Calculated properties

With r²SCAN, we obtain for CaIr2ZnSi (P4/nmm) a reflectivity at 450 nm of 50 %, a reflectivity at 550 nm of 58 %, a reflectivity at 633 nm of 57 % and a reflectivity at 650 nm of 57 %. With r²SCAN, we obtain for Sn₂Zn₃PtRh (P6₃/mmc, No. 194) a reflectivity at 450 nm of 50 %, a reflectivity at 550 nm of 48 %, a reflectivity at 633 nm of 52 % and a reflectivity at 650 nm of 52 %. With r²SCAN, we obtain for Cu₄Ca₄Si₃ (Cmcm, No. 63) a reflectivity at 450 nm of 48 %, a reflectivity at 550 nm of 55 %, a reflectivity at 633 nm of 54 % and a reflectivity at 650 nm of 53 %. With r²SCAN, we obtain for Sn₂AgBa (Cmcm, No. 63) a reflectivity at 450 nm of 44 %, a reflectivity at 550 nm of 48 %, a reflectivity at 633 nm of 47 % and a reflectivity at 650 nm of 46 %. Calculations on Al₄PtCo₃ (P4/mmm, No. 123) with r²SCAN yield a reflectivity at 450 nm of 41 %, a reflectivity at 550 nm of 43 %, a reflectivity at 633 nm of 49 % and a reflectivity at 650 nm of 50 %. Calculations on Ti₅Ge₃C (P6₃/mcm, No. 193) with r²SCAN yield a reflectivity at 450 nm of 46 %, a reflectivity at 550 nm of 52 %, a reflectivity at 633 nm of 50 % and a reflectivity at 650 nm of 50 %. With r²SCAN, we obtain for PtIr₆W₅ (Immm, No. 71) a reflectivity at 450 nm of 59 %, a reflectivity at 550 nm of 62 %, a reflectivity at 633 nm of 64 % and a reflectivity at 650 nm of 64 %. With r²SCAN, we obtain for Y2HfIr4Ge3 (P-4m2) a reflectivity at 450 nm of 46 %, a reflectivity at 550 nm of 42 %, a reflectivity at 633 nm of 43 % and a reflectivity at 650 nm of 44 %. Calculations on Sn₃SrSe₄ (Cmmm, No. 65) with r²SCAN+rVV10 yield a reflectivity at 450 nm of 48 %, a reflectivity at 550 nm of 48 %, a reflectivity at 633 nm of 45 % and a reflectivity at 650 nm of 45 %. Calculations on BiCdSb (P1, No. 1) with r²SCAN+rVV10 yield a reflectivity at 450 nm of 73 %, a reflectivity at 550 nm of 73 %, a reflectivity at 633 nm of 75 % and a reflectivity at 650 nm of 75 %. Calculations on In₃Zn₂La₂ (Cmcm, No. 63) with r²SCAN yield a reflectivity at 450 nm of 58 %, a reflectivity at 550 nm of 59 %, a reflectivity at 633 nm of 60 % and a reflectivity at 650 nm of 59 %. Calculations on Tc3Pt (P63/mmc) with r²SCAN yield a reflectivity at 450 nm of 69 %, a reflectivity at 550 nm of 63 %, a reflectivity at 633 nm of 63 % and a reflectivity at 650 nm of 62 %.